Computed values

acid hydrolysis of the Si–O bond in the SiO2 cluster model Si(OSiH3)2Cl-OSiH3 by aqueous H3O⁺, explicit solvation by 3 further H2O, 1 mol dm⁻³ etchant, by an associative mechanism / PBE0-D3(BJ)/SMD//B3LYP-D4 (remark: this method missed its lab check; probably too high, as the hydronium must stay beside the bond) / Gibbs energy of the reactant complex relative to the separated reactants (25 °C) 41.0 kJ/mol / Gibbs energy of the first transition state relative to the separated reactants (Si-O forms, 25 °C) 81.8 kJ/mol / Gibbs energy of the intermediate relative to the separated reactants (adduct, 25 °C) 75.7 kJ/mol / Gibbs energy of the second transition state relative to the separated reactants (Si-O breaks and 2 H transfers, 25 °C) 118.5 kJ/mol / Gibbs energy of the product complex relative to the separated reactants (25 °C) 54.3 kJ/mol
the aqueous cleavage of the Si-N bond of Si(NH2)3-N(SiH3)2 (a cluster model of silicon nitride) by water (helped by HF), 3 further explicit waters, etchant at 1 mol/L, associative path / ωB97M-V/SMD//B3LYP-D4 (remark: this method missed its lab check) / Gibbs energy of the reactant complex relative to the separated reactants (25 °C) -0.7 kJ/mol / Gibbs energy of the first transition state relative to the separated reactants (Si-O forms, 25 °C) 31.7 kJ/mol / Gibbs energy of the first intermediate relative to the separated reactants (adduct, 25 °C) -0.5 kJ/mol / Gibbs energy of the second transition state relative to the separated reactants (2 H transfers, 25 °C) 15.2 kJ/mol / Gibbs energy of the second intermediate relative to the separated reactants (adduct, 25 °C) 3.1 kJ/mol / Gibbs energy of the third transition state relative to the separated reactants (2 H transfers, 25 °C) 14.5 kJ/mol
HF2⁻ attack on SiH2(OSiH3)–OSiH3 (molecular model of HSQ) in water with cleavage of the Si–O bond, explicit solvation by 3 further H2O, 1 mol dm⁻³ etchant, by an associative mechanism / r²SCAN-D4/SMD//B3LYP-D4 (remark: this method missed its lab check) / Gibbs energy of the reactant complex relative to the separated reactants (25 °C) 32.8 kJ/mol / Gibbs energy of the first transition state relative to the separated reactants (Si-F forms, 25 °C) 45.7 kJ/mol / Gibbs energy of the intermediate relative to the separated reactants (adduct, 25 °C) 28.7 kJ/mol / Gibbs energy of the second transition state relative to the separated reactants (Si-O breaks and H transfer, 25 °C) 32.6 kJ/mol / Gibbs energy of the product complex relative to the separated reactants (25 °C) 6.1 kJ/mol
the aqueous cleavage of the Ge-Si bond of GeH2(SiH3)-SiH3 (a cluster model of SiGe) by HCl, 3 further explicit waters, etchant at 1 mol/L, its parts already together, direct path with no adduct / ωB97M-V/SMD//B3LYP-D4 (remark: this method missed its lab check) / Gibbs energy of the reactant complex relative to the separated reactants (25 °C) 30.6 kJ/mol / Gibbs energy of the transition state relative to the separated reactants (Ge-Cl forms, Ge-Si breaks and H transfer, 25 °C) 152.5 kJ/mol / Gibbs energy of the product complex relative to the separated reactants (25 °C) -2.8 kJ/mol
Ge–H bond cleavage in the germanium cluster model GeH(GeH3)2-H by H2F3⁻ in aqueous solution, 3 more waters included explicitly, 1 mol dm⁻³ etchant, proceeds directly with no adduct / r²SCAN-D4/SMD//B3LYP-D4 (remark: this method missed its lab check) / Gibbs energy of the reactant complex relative to the separated reactants (25 °C) 29.1 kJ/mol / Gibbs energy of the transition state relative to the separated reactants (Ge-F forms, Ge-H breaks and H transfer, 25 °C) 122.4 kJ/mol / Gibbs energy of the product complex relative to the separated reactants (25 °C) 22.6 kJ/mol
reaction in which H2O2 in water oxidizes the gallium–arsenic bond of the GaAs model cluster Ga(OH)2(H2O)-AsH2, 1 M etchant, +2 explicit H2O, multi-step oxidation / PBE0-D3(BJ)/SMD//B3LYP-D4 (remark: this method missed its lab check; includes the metal's uptake of water; the metal may hold too few waters) / Gibbs energy of the reactant complex relative to the separated reactants (25 °C) -8.2 kJ/mol / Gibbs energy of the first transition state relative to the separated reactants (As-O forms, O-O breaks and 2 H transfers, 25 °C) 80.0 kJ/mol / Gibbs energy of the intermediate relative to the separated reactants (with the bond whole and no new group other than water on the metal after the oxidant has split, 25 °C) -282.1 kJ/mol / Gibbs energy of the second transition state relative to the separated reactants (Ga-O forms and Ga-As breaks, 25 °C) -262.8 kJ/mol / Gibbs energy of the product complex relative to the separated reactants (25 °C) -307.9 kJ/mol
splitting of the Si–H bond of the silicon-mimicking cluster SiH(SiH3)2-H by a water molecule with HF assisting in aqueous media, explicit solvation by 3 further H2O, 1 mol dm⁻³ etchant, by an associative mechanism / ωB97M-V/C-PCM//B3LYP-D4 (remark: this method missed its lab check) / Gibbs energy of the reactant complex relative to the separated reactants (25 °C) 37.3 kJ/mol / Gibbs energy of the first transition state relative to the separated reactants (Si-O forms and H transfer, 25 °C) 154.5 kJ/mol / Gibbs energy of the intermediate relative to the separated reactants (adduct, 25 °C) 145.2 kJ/mol / Gibbs energy of the product complex relative to the separated reactants (25 °C) -13.7 kJ/mol
aqueous cleavage of the Sn-O bond of Sn(OH)3-OIn(OH)2(H2O) (a cluster model of an oxide of In, Ga, Zn or Sn, such as IGZO or ITO) by HCl, 3 extra explicit H2O, [preassociated etchant] = 1 M, via initial coordination of the entering group to the metal / r²SCAN-D4/SMD//B3LYP-D4 (remark: this method missed its lab check; includes the metal's uptake of water; the metal may hold too few waters; forms with a further bridge, which can be much lower, were left out) / Gibbs energy of the reactant complex relative to the separated reactants (25 °C) -125.1 kJ/mol / Gibbs energy of the first transition state relative to the separated reactants (Sn-Cl forms, 25 °C) -108.0 kJ/mol / Gibbs energy of the intermediate relative to the separated reactants (with the bond whole and a new group other than water on the metal, 25 °C) -145.2 kJ/mol / Gibbs energy of the second transition state relative to the separated reactants (Sn-O breaks, 25 °C) -84.5 kJ/mol / Gibbs energy of the product complex relative to the separated reactants (25 °C) -100.0 kJ/mol
Si(SiH3)3-H + CH3COOOH reaction (Si-H oxidation in water, cluster model of Si), 3 extra explicit waters, c(etchant) = 1 mol/L, oxidation in one step / r²SCAN-D4/SMD//B3LYP-D4 (remark: this method missed its lab check) / Gibbs energy of the reactant complex relative to the separated reactants (25 °C) 24.3 kJ/mol / Gibbs energy of the transition state relative to the separated reactants (Si-O forms, H-O forms, Si-H breaks, O-O breaks and 2 H transfers, 25 °C) 76.6 kJ/mol / Gibbs energy of the product complex relative to the separated reactants (25 °C) -375.3 kJ/mol
HF-mediated Si–N bond cleavage in the Si(NH2)2F-NHSiH3 cluster model of SiN_x in water, no further explicit waters, etchant at 1 mol/L, associative path / DLPNO-CCSD(T)/CBS//B3LYP-D4 plus ωB97M-V/SMD solvation (remark: this method missed its lab check) / Gibbs energy of the reactant complex relative to the separated reactants (25 °C) -3.3 kJ/mol / Gibbs energy of the first transition state relative to the separated reactants (Si-F forms and H transfer, 25 °C) 58.6 kJ/mol / Gibbs energy of the intermediate relative to the separated reactants (adduct, 25 °C) -38.5 kJ/mol / Gibbs energy of the second transition state relative to the separated reactants (Si-N breaks, 25 °C) -37.2 kJ/mol / Gibbs energy of the product complex relative to the separated reactants (25 °C) -47.1 kJ/mol
the aqueous cleavage of the Si-Si bond of SiH-Si at a corner of a ten-atom cage cut from silicon and capped with H, as on a (111) face (a cluster model of silicon) by HF2⁻, 3 further explicit waters, etchant at 1 mol/L, associative path / PBE0-D3(BJ)/SMD//B3LYP-D4 (remark: this method missed its lab check) / Gibbs energy of the reactant complex relative to the separated reactants (25 °C) 29.9 kJ/mol / Gibbs energy of the first transition state relative to the separated reactants (Si-F forms and 2 H transfers, 25 °C) 76.5 kJ/mol / Gibbs energy of the intermediate relative to the separated reactants (adduct, 25 °C) 67.7 kJ/mol / Gibbs energy of the second transition state relative to the separated reactants (Si-Si breaks and H transfer, 25 °C) 128.3 kJ/mol / Gibbs energy of the product complex relative to the separated reactants (25 °C) -2.2 kJ/mol
aqueous cleavage of the Ga-N bond of [Ga(OH)3-NH2]⁻ (a cluster model of GaN in an alkali) by water, neat H₂O, hydrolytic route, 3 added explicit H₂O / ωB97M-V/C-PCM//B3LYP-D4 (remark: this method missed its lab check; includes the metal's uptake of water; the metal may hold too few waters) / Gibbs energy of the reactant complex relative to the separated reactants (25 °C) -31.3 kJ/mol / Gibbs energy of the transition state relative to the separated reactants (Ga-N breaks, 25 °C) -33.5 kJ/mol / Gibbs energy of the product complex relative to the separated reactants (25 °C) -46.1 kJ/mol
Si–Ge bond cleavage in SiH3-GeH3 (a cluster model of SiGe) by HF in aqueous solution, explicit solvation by 3 further H2O, 1 mol dm⁻³ etchant, by an associative mechanism / DLPNO-CCSD(T)/CBS//B3LYP-D4 plus ωB97M-V/SMD solvation (remark: this method missed its lab check) / Gibbs energy of the reactant complex relative to the separated reactants (25 °C) 31.0 kJ/mol / Gibbs energy of the first transition state relative to the separated reactants (Si-F forms and 2 H transfers, 25 °C) 90.0 kJ/mol / Gibbs energy of the intermediate relative to the separated reactants (adduct, 25 °C) 88.9 kJ/mol / Gibbs energy of the second transition state relative to the separated reactants (Si-Ge breaks and 2 H transfers, 25 °C) 95.4 kJ/mol / Gibbs energy of the product complex relative to the separated reactants (25 °C) -43.6 kJ/mol
HF2⁻-induced Si–N bond breaking in water at the Si(OH)-NH vertex of a Si4(NH)6 cage that represents silicon nitride and carries H at its remaining vertices, 3 more waters included explicitly, 1 mol dm⁻³ etchant, proceeds directly with no adduct / r²SCAN-D4/SMD//B3LYP-D4 (remark: this method missed its lab check) / Gibbs energy of the reactant complex relative to the separated reactants (25 °C) -0.3 kJ/mol / Gibbs energy of the transition state relative to the separated reactants (Si-F forms and Si-N breaks, 25 °C) 27.3 kJ/mol / Gibbs energy of the product complex relative to the separated reactants (25 °C) -112.1 kJ/mol
the aqueous cleavage of the Si-Si bond of SiH2F-SiH3 (a cluster model of silicon) by OH⁻, 3 further explicit waters, etchant at 1 mol/L, associative path / LC-ωPBE-D3(BJ)/SMD//B3LYP-D4 (remark: this method missed its lab check) / Gibbs energy of the reactant complex relative to the separated reactants (25 °C) 40.5 kJ/mol / Gibbs energy of the first intermediate relative to the separated reactants (adduct, 25 °C) -17.2 kJ/mol / Gibbs energy of the second transition state relative to the separated reactants (Si-Si breaks, 25 °C) 15.2 kJ/mol / Gibbs energy of the second intermediate relative to the separated reactants (with the bond broken and a new group on the center, 25 °C) 10.4 kJ/mol / Gibbs energy of the product complex relative to the separated reactants (25 °C) -107.3 kJ/mol
the aqueous cleavage of the Sn-O bond of Sn(OH)3-OIn(OH)2(H2O) (a cluster model of an oxide of In, Ga, Zn or Sn, such as IGZO or ITO) by HF with H3O⁺, 3 further explicit waters, etchant at 1 mol/L, its parts already together, a path on which the metal first binds the new group / LC-ωPBE-D3(BJ)/SMD//B3LYP-D4 (remark: this method missed its lab check; includes the metal's uptake of water; the metal may hold too few waters; forms with a further bridge, which can be much lower, were left out) / Gibbs energy of the reactant complex relative to the separated reactants (25 °C) -143.2 kJ/mol / Gibbs energy of the first transition state relative to the separated reactants (Sn-F forms, 25 °C) -119.1 kJ/mol / Gibbs energy of the intermediate relative to the separated reactants (with the bond whole and a new group other than water on the metal, 25 °C) -177.1 kJ/mol / Gibbs energy of the second transition state relative to the separated reactants (Sn-O breaks, 25 °C) -121.5 kJ/mol / Gibbs energy of the product complex relative to the separated reactants (25 °C) -130.5 kJ/mol
Ti–N bond breaking by HF2⁻(aq) in the Ti(OH)3-NH2 cluster model of an oxidized Ti nitride surface, 1 M etchant, 3 more waters treated explicitly, bond from the metal to the incoming group forms first / PBE0-D3(BJ)/SMD//B3LYP-D4 (remark: this method missed its lab check; includes the metal's uptake of water; the metal may hold too few waters) / Gibbs energy of the reactant complex relative to the separated reactants (25 °C) 6.8 kJ/mol / Gibbs energy of the first transition state relative to the separated reactants (Ti-F forms, 25 °C) 14.0 kJ/mol / Gibbs energy of the first intermediate relative to the separated reactants (with the bond whole and a new group other than water on the metal, 25 °C) -32.0 kJ/mol / Gibbs energy of the second transition state relative to the separated reactants (Ti-F forms, 25 °C) -10.2 kJ/mol / Gibbs energy of the second intermediate relative to the separated reactants (with the bond whole and a new group other than water on the metal, 25 °C) -58.3 kJ/mol / Gibbs energy of the third transition state relative to the separated reactants (Ti-N breaks, 25 °C) -30.8 kJ/mol
HF2⁻ attack on SiCl2(OH)-Cl in water leading to Si–Cl cleavage, explicit solvation by 3 further H2O, 1 mol dm⁻³ etchant, by an associative mechanism / DLPNO-CCSD(T)/CBS//B3LYP-D4 plus ωB97M-V/SMD solvation (remark: this method missed its lab check) / Gibbs energy of the reactant complex relative to the separated reactants (25 °C) 24.7 kJ/mol / Gibbs energy of the first transition state relative to the separated reactants (Si-F forms and H transfer, 25 °C) 36.4 kJ/mol / Gibbs energy of the intermediate relative to the separated reactants (adduct, 25 °C) -21.1 kJ/mol / Gibbs energy of the second transition state relative to the separated reactants (Si-Cl breaks, 25 °C) -13.9 kJ/mol / Gibbs energy of the product complex relative to the separated reactants (25 °C) -74.5 kJ/mol
aqueous cleavage of the Si-Si bond of SiH(OH)-SiH2 in the ring SiH(OH)(SiH2)4 (a cluster model of amorphous silicon) by water, direct pathway with no adduct intermediate, in pure water, 3 extra water molecules treated explicitly / ωB97M-V/SMD//B3LYP-D4 (remark: this method missed its lab check) / Gibbs energy of the reactant complex relative to the separated reactants (25 °C) 13.5 kJ/mol / Gibbs energy of the first transition state relative to the separated reactants (Si-O forms, Si-Si breaks and H transfer, 25 °C) 85.5 kJ/mol / Gibbs energy of the intermediate relative to the separated reactants (with the bond broken and a new group on the center, 25 °C) 63.7 kJ/mol / Gibbs energy of the second transition state relative to the separated reactants (2 H transfers, 25 °C) 68.9 kJ/mol / Gibbs energy of the product complex relative to the separated reactants (25 °C) -90.5 kJ/mol
Ge–Si bond cleavage in Ge(SiH3)(OH)2-SiH3 (a cluster model of SiGe) by aqueous F⁻ in the presence of NH4⁺, 3 additional explicit water molecules, 1 M preassociated etchant, associative pathway / r²SCAN-D4/SMD//B3LYP-D4 (remark: this method missed its lab check) / Gibbs energy of the reactant complex relative to the separated reactants (25 °C) 9.3 kJ/mol / Gibbs energy of the first transition state relative to the separated reactants (Ge-F forms, 25 °C) 30.3 kJ/mol / Gibbs energy of the first intermediate relative to the separated reactants (adduct, 25 °C) 24.3 kJ/mol / Gibbs energy of the second transition state relative to the separated reactants (Ge-Si breaks, 25 °C) 125.1 kJ/mol / Gibbs energy of the second intermediate relative to the separated reactants (with the bond broken and a new group on the center, 25 °C) 116.5 kJ/mol / Gibbs energy of the third transition state relative to the separated reactants (2 H transfers, 25 °C) 119.3 kJ/mol
Zr–O bond rupture upon HF2⁻ attack on the Zr-silicate model compound Zr(OH)3-OSi(OH)3 in aqueous media, 1 M etchant, 3 more waters treated explicitly, bond from the metal to the incoming group forms first / r²SCAN-D4/SMD//B3LYP-D4 (remark: this method missed its lab check; includes the metal's uptake of water; the metal may hold too few waters; forms with a further bridge, which can be much lower, were left out) / Gibbs energy of the reactant complex relative to the separated reactants (25 °C) -55.3 kJ/mol / Gibbs energy of the first transition state relative to the separated reactants (Zr-F forms, 25 °C) -27.3 kJ/mol / Gibbs energy of the first intermediate relative to the separated reactants (with the bond whole and a new group other than water on the metal, 25 °C) -90.8 kJ/mol / Gibbs energy of the second transition state relative to the separated reactants (Zr-F forms, 25 °C) -54.3 kJ/mol / Gibbs energy of the second intermediate relative to the separated reactants (with the bond whole and a new group other than water on the metal, 25 °C) -113.1 kJ/mol / Gibbs energy of the third transition state relative to the separated reactants (2 H transfers, 25 °C) -80.5 kJ/mol
Si–N bond cleavage by HF together with H3O⁺ in the silicon nitride cluster model Si(NHSiH3)2(NH2)-NHSiH3 in aqueous solution, 3 additional explicit water molecules, 1 M preassociated etchant, associative pathway / ωB97M-V/SMD//B3LYP-D4 (remark: this method missed its lab check) / Gibbs energy of the reactant complex relative to the separated reactants (25 °C) -27.4 kJ/mol / Gibbs energy of the first transition state relative to the separated reactants (Si-F forms and 3 H transfers, 25 °C) -8.0 kJ/mol / Gibbs energy of the first intermediate relative to the separated reactants (adduct, 25 °C) -55.9 kJ/mol / Gibbs energy of the second intermediate relative to the separated reactants (adduct, 25 °C) -80.4 kJ/mol / Gibbs energy of the third transition state relative to the separated reactants (Si-N breaks, 25 °C) -49.4 kJ/mol / Gibbs energy of the product complex relative to the separated reactants (25 °C) -108.0 kJ/mol
HCl-mediated Si–N bond cleavage in the Si(NHSiH3)3-NH2 cluster model of SiN_x in water, 3 additional explicit water molecules, 1 M preassociated etchant, associative pathway / ωB97M-V/C-PCM//B3LYP-D4 (remark: this method missed its lab check) / Gibbs energy of the reactant complex relative to the separated reactants (25 °C) -40.4 kJ/mol / Gibbs energy of the first transition state relative to the separated reactants (Si-Cl forms, 25 °C) 13.3 kJ/mol / Gibbs energy of the intermediate relative to the separated reactants (adduct, 25 °C) -0.3 kJ/mol / Gibbs energy of the second transition state relative to the separated reactants (Si-N breaks, 25 °C) 24.4 kJ/mol / Gibbs energy of the product complex relative to the separated reactants (25 °C) 0.4 kJ/mol
the aqueous cleavage of the Ga-N bond of [Ga(OH)3-NH2]⁻ (a cluster model of GaN in an alkali) by OH⁻, 3 further explicit waters, etchant at 1 mol/L, hydrolysis / r²SCAN-D4/SMD//B3LYP-D4 (remark: this method missed its lab check; continuum solvation is poor at so high a charge; includes the metal's uptake of water; the metal may hold too few waters) / Gibbs energy of the reactant complex relative to the separated reactants (25 °C) -1.2 kJ/mol / Gibbs energy of the transition state relative to the separated reactants (Ga-N breaks, 25 °C) 7.9 kJ/mol / Gibbs energy of the product complex relative to the separated reactants (25 °C) -10.8 kJ/mol
aqueous cleavage of the Si-H bond of Si(OSiH3)(SiH3)(OH)-H (a cluster model of silicon with oxygen) by HF, explicit solvation by 3 further H2O, 1 mol dm⁻³ etchant, by an associative mechanism / ωB97M-V/SMD//B3LYP-D4 (remark: this method missed its lab check) / Gibbs energy of the reactant complex relative to the separated reactants (25 °C) 21.5 kJ/mol / Gibbs energy of the first transition state relative to the separated reactants (Si-F forms and 3 H transfers, 25 °C) 55.8 kJ/mol / Gibbs energy of the intermediate relative to the separated reactants (adduct, 25 °C) 15.7 kJ/mol / Gibbs energy of the second transition state relative to the separated reactants (Si-H breaks and 3 H transfers, 25 °C) 69.5 kJ/mol / Gibbs energy of the product complex relative to the separated reactants (25 °C) -87.5 kJ/mol
Si–Si bond rupture in aqueous medium with OH⁻ as the etching species (silicon represented by the cluster Si(SiH3)(OH)F–SiH3), explicit solvation by 3 further H2O, 1 mol dm⁻³ etchant, by an associative mechanism / DLPNO-CCSD(T)/CBS//B3LYP-D4 plus ωB97M-V/SMD solvation (remark: this method missed its lab check) / Gibbs energy of the reactant complex relative to the separated reactants (25 °C) -28.2 kJ/mol / Gibbs energy of the first transition state relative to the separated reactants (Si-O forms and 2 H transfers, 25 °C) 24.7 kJ/mol / Gibbs energy of the first intermediate relative to the separated reactants (adduct, 25 °C) -21.5 kJ/mol / Gibbs energy of the second transition state relative to the separated reactants (Si-Si breaks, 25 °C) -3.3 kJ/mol / Gibbs energy of the second intermediate relative to the separated reactants (with the bond broken and a new group on the center, 25 °C) -21.4 kJ/mol / Gibbs energy of the third transition state relative to the separated reactants (H transfer, 25 °C) -20.4 kJ/mol
SiH3–OSiH3 + HF/H3O⁺ reaction in water (Si–O cleavage, cluster model of hydrogen silsesquioxane), 3 additional explicit water molecules, 1 M preassociated etchant, associative pathway / DLPNO-CCSD(T)/CBS//B3LYP-D4 plus ωB97M-V/SMD solvation (remark: this method missed its lab check) / Gibbs energy of the reactant complex relative to the separated reactants (25 °C) 35.2 kJ/mol / Gibbs energy of the first intermediate relative to the separated reactants (adduct, 25 °C) 61.7 kJ/mol / Gibbs energy of the second intermediate relative to the separated reactants (adduct, 25 °C) 26.7 kJ/mol / Gibbs energy of the product complex relative to the separated reactants (25 °C) 16.0 kJ/mol
reaction in which H2O2 in water oxidizes the gallium–antimony bond of the GaSb model cluster Ga(OH)2(H2O)-SbH2, 1 M etchant, +3 explicit H2O, multi-step oxidation / r²SCAN-D4/SMD//B3LYP-D4 (remark: this method missed its lab check; includes the metal's uptake of water; the metal may hold too few waters) / Gibbs energy of the reactant complex relative to the separated reactants (25 °C) -12.9 kJ/mol / Gibbs energy of the first transition state relative to the separated reactants (Ga-O forms and H transfer, 25 °C) 45.8 kJ/mol / Gibbs energy of the intermediate relative to the separated reactants (with the bond whole and a new group other than water on the metal, 25 °C) -12.4 kJ/mol / Gibbs energy of the second transition state relative to the separated reactants (Ga-O forms, Sb-O forms, Ga-Sb breaks and O-O breaks, 25 °C) 47.1 kJ/mol / Gibbs energy of the product complex relative to the separated reactants (25 °C) -349.4 kJ/mol
Si–Sn bond cleavage in Si(OH)3-SnH3 (a cluster model of SiGeSn) by HF in aqueous solution, explicit solvation by 3 further H2O, 1 mol dm⁻³ etchant, by an associative mechanism / r²SCAN-D4/SMD//B3LYP-D4 (remark: this method missed its lab check) / Gibbs energy of the reactant complex relative to the separated reactants (25 °C) 13.7 kJ/mol / Gibbs energy of the first transition state relative to the separated reactants (Si-F forms and H transfer, 25 °C) 49.2 kJ/mol / Gibbs energy of the first intermediate relative to the separated reactants (adduct, 25 °C) 28.1 kJ/mol / Gibbs energy of the second transition state relative to the separated reactants (Si-Sn breaks, 25 °C) 29.8 kJ/mol / Gibbs energy of the second intermediate relative to the separated reactants (with the bond broken and a new group on the center, 25 °C) -8.6 kJ/mol / Gibbs energy of the third transition state relative to the separated reactants (H transfer, 25 °C) -6.5 kJ/mol
In–As bond cleavage in InCl2(H2O)-AsH2 (a cluster model of InAs) by H3PO4 in aqueous solution, 1 M etchant, 3 more waters treated explicitly, bond from the metal to the incoming group forms first / r²SCAN-D4/SMD//B3LYP-D4 (remark: this method missed its lab check; includes the metal's uptake of water; the metal may hold too few waters) / Gibbs energy of the reactant complex relative to the separated reactants (25 °C) 8.3 kJ/mol / Gibbs energy of the first transition state relative to the separated reactants (In-O forms, 25 °C) 21.7 kJ/mol / Gibbs energy of the first intermediate relative to the separated reactants (with the bond whole and a new group other than water on the metal, 25 °C) -9.0 kJ/mol / Gibbs energy of the second transition state relative to the separated reactants (H transfer, 25 °C) 47.1 kJ/mol / Gibbs energy of the second intermediate relative to the separated reactants (with the bond whole and a new group other than water on the metal, 25 °C) 2.9 kJ/mol / Gibbs energy of the third transition state relative to the separated reactants (In-As breaks, 25 °C) 24.1 kJ/mol
oxidative attack of H2O2 on the Si–Si bond of SiH2F–SiH3 (a cluster representing silicon) in water, 1 M etchant, +3 explicit H2O, multi-step oxidation / ωB97M-V/C-PCM//B3LYP-D4 (remark: this method missed its lab check) / Gibbs energy of the reactant complex relative to the separated reactants (25 °C) 22.9 kJ/mol / Gibbs energy of the first transition state relative to the separated reactants (Si-O forms and 2 H transfers, 25 °C) 57.9 kJ/mol / Gibbs energy of the intermediate relative to the separated reactants (adduct, 25 °C) 50.0 kJ/mol / Gibbs energy of the second transition state relative to the separated reactants (2 Si-O bonds form, Si-Si breaks, O-O breaks and 2 H transfers, 25 °C) 98.5 kJ/mol / Gibbs energy of the product complex relative to the separated reactants (25 °C) -514.0 kJ/mol
Ge-Si bond-breaking step in wet etching of SiGe (modeled by the Ge(SiH3)2F-SiH3 cluster) by liquid water, associative pathway in pure water, 3 extra explicit H2O / ωB97M-V/SMD//B3LYP-D4 (remark: this method missed its lab check) / Gibbs energy of the reactant complex relative to the separated reactants (25 °C) 13.0 kJ/mol / Gibbs energy of the second transition state relative to the separated reactants (Ge-Si breaks and 2 H transfers, 25 °C) 166.2 kJ/mol / Gibbs energy of the product complex relative to the separated reactants (25 °C) 0.8 kJ/mol